Q: What does PBE0-D3(BJ)/SMD//B3LYP-D4 give for the breaking of the Si–C bond in SiF<sub>3</sub>-CH<sub>2</sub>CH<sub>2</sub>SiH<sub>3</sub> (model cluster for SiC or SiCO) by aqueous HF (3 further explicit waters, etchant at 1 mol/L, associative path) (remark: this method missed its lab check; the change with temperature is unreliable)?
A: The log₁₀(k<sub>TST</sub>/s⁻¹) per bond (80 °C, [etchant] = 1 M) is -8.4.

Task: estimate the ωB97M-V/C-PCM//B3LYP-D4 result for aqueous H<sub>2</sub>O<sub>2</sub> with NH<sub>3</sub> oxidizing the Ge-Ge bond of the germanium model cluster GeH(GeH<sub>3</sub>)<sub>2</sub>-GeH<sub>3</sub> (3 further explicit waters, etchant at 1 mol/L, its parts already together, one-step oxidation) (remark: this method missed its lab check; the change with temperature is unreliable; ωB97M-V's barriers for Ge and SiGe are far above those from measured etch rates).
Answer: log10 of the Eyring rate constant per bond (s⁻¹) at 80 °C and 1 M preassociated etchant -10.1

Task: estimate the ωB97M-V/C-PCM//B3LYP-D4 result for the breaking of the Si-N bond by H<sub>2</sub>PO<sub>4</sub>⁻(aq) in SiN_x modeled as the cluster Si(NH<sub>2</sub>)<sub>2</sub>(OH)-NH<sub>2</sub> (3 further explicit waters, etchant at 1 mol/L, associative path) (remark: this method missed its lab check; the change with temperature is unreliable; ωB97M-V's Si-N barriers are far below those from measured etch rates).
Answer: log₁₀(k<sub>TST</sub>/s⁻¹) per bond (80 °C, [etchant] = 1 M) 5.7 and log₁₀(k<sub>TST</sub>/s⁻¹) per bond (160 °C, [etchant] = 1 M) 5.3

Task: estimate the PBE0-D3(BJ)/SMD//B3LYP-D4 result for water-induced Si–F bond scission in the Si(SiH<sub>3</sub>)<sub>3</sub>–F cluster model of post-halogen-etch Si in aqueous media (2 further explicit waters, in pure water, associative path) (remark: this method missed its lab check; the change with temperature is unreliable).
Answer: log₁₀(k<sub>TST</sub>/s⁻¹) per bond (pure H₂O, 80 °C) 0.1 and log₁₀(k<sub>TST</sub>/s⁻¹) per bond (pure H₂O, 160 °C) 0.7

Task: estimate the LC-ωPBE-D3(BJ)/SMD//B3LYP-D4 result for the aqueous cleavage of the Hf-O bond of Hf(OH)3-OY(OH)2(H2O) (a cluster model of doped or mixed HfO2) by acid hydrolysis with H3O⁺ (3 further explicit waters, etchant at 1 mol/L, hydrolysis) (remark: this method missed its lab check; the change with temperature is unreliable; the metal has fewer neighbors than in many solids, so may react far more easily than its film; the metal may hold too few waters; ωB97M-V's barriers on metals are below measured ones; forms with a further bridge, which can be much lower, were left out).
Answer: log₁₀(k<sub>TST</sub>/s⁻¹) per bond (80 °C, [etchant] = 1 M) 5.7 and log₁₀(k<sub>TST</sub>/s⁻¹) per bond (160 °C, [etchant] = 1 M) 7.1

Task: estimate the LC-ωPBE-D3(BJ)/SMD//B3LYP-D4 result for the aqueous cleavage of the Si-Si bond of SiH(OSiH3)2-SiH3 (a cluster model of silicon's native oxide) by water (helped by H3PO4) (3 further explicit waters, etchant at 1 mol/L, associative path) (remark: this method missed its lab check; the change with temperature is unreliable).
Answer: log₁₀(k<sub>TST</sub>/s⁻¹) per bond (80 °C, [etchant] = 1 M) -6.5 and log₁₀(k<sub>TST</sub>/s⁻¹) per bond (160 °C, [etchant] = 1 M) -4.9

Task: estimate the LC-ωPBE-D3(BJ)/SMD//B3LYP-D4 result for the aqueous cleavage of the Si-O bond of Si(OH)3-OH by F⁻ (6 further explicit waters, etchant at 1 mol/L, associative path) (remark: this method missed its lab check; the change with temperature is unreliable).
Answer: log₁₀(k<sub>TST</sub>/s⁻¹) per bond (80 °C, [etchant] = 1 M) 1.0

Q: What does LC-ωPBE-D3(BJ)/SMD//B3LYP-D4 give for the reaction of the HF<sub>2</sub>⁻ anion with SiH<sub>2</sub>(OH)–Ge(SiH<sub>3</sub>)<sub>3</sub> (model compound for SiGe) that cleaves the Si–Ge linkage in water (3 further explicit waters, etchant at 1 mol/L, associative path) (remark: this method missed its lab check; the change with temperature is unreliable; rough, as its top isn't a saddle; ωB97M-V's barriers for Ge and SiGe are far above those from measured etch rates)?
A: The log₁₀(k<sub>TST</sub>/s⁻¹) per bond (80 °C, [etchant] = 1 M) is 3.5.

Q: What does PBE0-D3(BJ)/SMD//B3LYP-D4 give for Si-N bond cleavage in Si(OH)F<sub>2</sub>-NHSiH<sub>3</sub> (silicon nitride cluster model) by HO<sub>2</sub>⁻ in water, O-O bond of HO<sub>2</sub>⁻ retained (3 further explicit waters, etchant at 1 mol/L, associative path) (remark: this method missed its lab check; the change with temperature is unreliable; a deeper minimum may come first, from which it would be higher; ωB97M-V's Si-N barriers are far below those from measured etch rates)?
A: The log₁₀(k<sub>TST</sub>/s⁻¹) per bond (80 °C, [etchant] = 1 M) is 6.0.

Q: What does PBE0-D3(BJ)/SMD//B3LYP-D4 give for the aqueous cleavage of the Zn-S bond of Zn(OH)(H2O)2-SH (a cluster model of ZnS) by water (3 further explicit waters, in pure water, hydrolysis) (remark: this method missed its lab check; the change with temperature is unreliable; the metal has fewer neighbors than in many solids, so may react far more easily than its film; the metal may hold too few waters; ωB97M-V's barriers on metals are below measured ones)?
A: The log₁₀(k<sub>TST</sub>/s⁻¹) per bond (pure H₂O, 80 °C) is 2.8 and the log₁₀(k<sub>TST</sub>/s⁻¹) per bond (pure H₂O, 160 °C) is 4.1.

Q: What does ωB97M-V/C-PCM//B3LYP-D4 give for the aqueous Y(OH)<sub>2</sub>(H<sub>2</sub>O)-OY(OH)<sub>2</sub>(H<sub>2</sub>O) + HCl reaction (Y–O cleavage, Y<sub>2</sub>O<sub>3</sub> cluster model) (3 further explicit waters, etchant at 1 mol/L, its parts already together, a path on which the metal first binds the new group) (remark: this method missed its lab check; the change with temperature is unreliable; the metal has fewer neighbors than in many solids, so may react far more easily than its film; the metal may hold too few waters; ωB97M-V's barriers on metals are below measured ones; forms with a further bridge, which can be much lower, were left out)?
A: The log10 of the Eyring rate constant per bond (s⁻¹) at 80 °C and 1 M preassociated etchant is 0.3.

Task: estimate the PBE0-D3(BJ)/SMD//B3LYP-D4 result for Ti–O bond cleavage by H<sub>3</sub>PO<sub>4</sub> in the titanium silicate cluster model TiF<sub>3</sub>-OSi(OH)<sub>3</sub> in aqueous solution (3 further explicit waters, etchant at 1 mol/L, a path on which the metal first binds the new group) (remark: this method missed its lab check; the change with temperature is unreliable; the metal has fewer neighbors than in many solids, so may react far more easily than its film; the metal may hold too few waters; ωB97M-V's barriers on metals are below measured ones; forms with a further bridge, which can be much lower, were left out).
Answer: log₁₀(k<sub>TST</sub>/s⁻¹) per bond (80 °C, [etchant] = 1 M) 5.9 and log₁₀(k<sub>TST</sub>/s⁻¹) per bond (160 °C, [etchant] = 1 M) 7.1

Q: What does ωB97M-V/C-PCM//B3LYP-D4 give for the Zr(OH)<sub>3</sub>-NHZr(OH)<sub>3</sub> + HF/H<sub>3</sub>O⁺ reaction (aq, Zr–N cleavage, cluster model of oxidized Zr nitride surface) (3 further explicit waters, etchant at 1 mol/L, its parts already together, a path on which the metal first binds the new group) (remark: this method missed its lab check; the change with temperature is unreliable; the metal has fewer neighbors than in many solids, so may react far more easily than its film; the metal may hold too few waters; ωB97M-V's barriers on metals are below measured ones; forms with a further bridge, which can be much lower, were left out)?
A: The log10 of the Eyring rate constant per bond (s⁻¹) at 80 °C and 1 M preassociated etchant is 4.4.

Task: estimate the r2SCAN-D4/SMD//B3LYP-D4 result for Ge-H scission in the SiGe cluster model Ge(SiH<sub>3</sub>)<sub>3</sub>-H by H2O, assisted by NH<sub>3</sub>, in water (3 further explicit waters, etchant at 1 mol/L, direct path with no adduct) (remark: this method missed its lab check; the change with temperature is unreliable; ωB97M-V's barriers for Ge and SiGe are far above those from measured etch rates).
Answer: log₁₀(k<sub>TST</sub>/s⁻¹) per bond (80 °C, [etchant] = 1 M) -7.3

Task: estimate the LC-ωPBE-D3(BJ)/SMD//B3LYP-D4 result for the aqueous cleavage of the Ge-Ge bond of GeH(OH)2-GeH3 (a cluster model of germanium) by OH⁻ with N(CH3)4⁺ (3 further explicit waters, etchant at 1 mol/L, its parts already together, associative path) (remark: this method missed its lab check; the change with temperature is unreliable; ωB97M-V's barriers for Ge and SiGe are far above those from measured etch rates).
Answer: log10 of the Eyring rate constant per bond (s⁻¹) at 80 °C and 1 M preassociated etchant 0.1

Q: What does LC-ωPBE-D3(BJ)/SMD//B3LYP-D4 give for the reaction of the H<sub>2</sub>F<sub>3</sub>⁻ anion with Si(CH<sub>3</sub>)<sub>2</sub>(NH<sub>2</sub>)–NHSiH<sub>3</sub> (model compound for SiCN) that cleaves the Si–N linkage in water (3 further explicit waters, etchant at 1 mol/L, associative path) (remark: this method missed its lab check; the change with temperature is unreliable; probably overstates the barrier, as another protonated group would leave first; ωB97M-V's Si-N barriers are far below those from measured etch rates)?
A: The log₁₀(k<sub>TST</sub>/s⁻¹) per bond (80 °C, [etchant] = 1 M) is 6.7.

Q: What does r2SCAN-D4/SMD//B3LYP-D4 give for the aqueous cleavage of the Si-P bond of SiH2(OH)-PH2 (a cluster model of phosphorus-doped silicon) by water (helped by H3PO4) (3 further explicit waters, etchant at 1 mol/L, associative path) (remark: this method missed its lab check; the change with temperature is unreliable)?
A: The log₁₀(k<sub>TST</sub>/s⁻¹) per bond (80 °C, [etchant] = 1 M) is 1.6 and the log₁₀(k<sub>TST</sub>/s⁻¹) per bond (160 °C, [etchant] = 1 M) is 2.1.

Task: estimate the PBE0-D3(BJ)/SMD//B3LYP-D4 result for hydrolytic cleavage of the germanium–oxygen bond of the GeO<sub>2</sub> model compound Ge(OH)<sub>3</sub>-OGe(OH)<sub>3</sub> by H2O in an aqueous medium (4 further explicit waters, in pure water, associative path) (remark: this method missed its lab check; the change with temperature is unreliable).
Answer: log₁₀(k<sub>TST</sub>/s⁻¹) per bond (pure H₂O, 80 °C) 3.7 and log₁₀(k<sub>TST</sub>/s⁻¹) per bond (pure H₂O, 160 °C) 3.0

Q: What does ωB97M-V/C-PCM//B3LYP-D4 give for OH⁻ attack on Si(SiH<sub>3</sub>)<sub>3</sub>-H (a cluster representing silicon) with Si–H cleavage in water (2 further explicit waters, etchant at 1 mol/L, associative path) (remark: this method missed its lab check; the change with temperature is unreliable)?
A: The log₁₀(k<sub>TST</sub>/s⁻¹) per bond (80 °C, [etchant] = 1 M) is 3.1.

Q: What does r2SCAN-D4/SMD//B3LYP-D4 give for the aqueous cleavage of the B-N bond of B(NH2)2-NHB(NH2)2 (a cluster model of boron nitride) by HF (3 further explicit waters, etchant at 1 mol/L, associative path) (remark: this method missed its lab check; the change with temperature is unreliable; probably overstates the barrier, as another protonated group would leave first)?
A: The log₁₀(k<sub>TST</sub>/s⁻¹) per bond (80 °C, [etchant] = 1 M) is 6.7.

Task: estimate the LC-ωPBE-D3(BJ)/SMD//B3LYP-D4 result for the wet-etch scission of the Si-Si bond of the Si-rich SiN_x model cluster SiH(NH<sub>2</sub>)<sub>2</sub>-SiH<sub>3</sub> by HF (3 further explicit waters, etchant at 1 mol/L, associative path) (remark: this method missed its lab check; the change with temperature is unreliable; probably overstates the barrier, as another protonated group would leave first).
Answer: log₁₀(k<sub>TST</sub>/s⁻¹) per bond (80 °C, [etchant] = 1 M) 3.6

Q: What does LC-ωPBE-D3(BJ)/SMD//B3LYP-D4 give for SiH(SiH<sub>3</sub>)<sub>2</sub>-H + HF (Si-H cleavage in water, Si cluster model) (2 further explicit waters, etchant at 1 mol/L, associative path) (remark: this method missed its lab check; the change with temperature is unreliable)?
A: The log₁₀(k<sub>TST</sub>/s⁻¹) per bond (80 °C, [etchant] = 1 M) is -6.7.

Q: What does r2SCAN-D4/SMD//B3LYP-D4 give for the aqueous cleavage of the Ti-N bond of Ti(NH2)3-NHTi(NH2)3 (a cluster model of a nitrogen-rich nitride of Ti) by acid hydrolysis with H3O⁺ (3 further explicit waters, etchant at 1 mol/L, hydrolysis) (remark: this method missed its lab check; the change with temperature is unreliable; the metal has fewer neighbors than in many solids, so may react far more easily than its film; the metal may hold too few waters; ωB97M-V's barriers on metals are below measured ones; forms with a further bridge, which can be much lower, were left out)?
A: The log₁₀(k<sub>TST</sub>/s⁻¹) per bond (80 °C, [etchant] = 1 M) is 7.2 and the log₁₀(k<sub>TST</sub>/s⁻¹) per bond (160 °C, [etchant] = 1 M) is 8.2.

Task: estimate the LC-ωPBE-D3(BJ)/SMD//B3LYP-D4 result for acidic hydrolytic cleavage of the Hf-O bond joining Hf(OSiH<sub>3</sub>)<sub>2</sub>(OH) and OSiH<sub>3</sub> by H<sub>3</sub>O⁺ in aqueous solution, as a cluster model of hafnium silicate (3 further explicit waters, etchant at 1 mol/L, hydrolysis) (remark: this method missed its lab check; the change with temperature is unreliable; the metal has fewer neighbors than in many solids, so may react far more easily than its film; the metal may hold too few waters; ωB97M-V's barriers on metals are below measured ones; forms with a further bridge, which can be much lower, were left out).
Answer: log₁₀(k<sub>TST</sub>/s⁻¹) per bond (80 °C, [etchant] = 1 M) 4.1 and log₁₀(k<sub>TST</sub>/s⁻¹) per bond (160 °C, [etchant] = 1 M) 5.6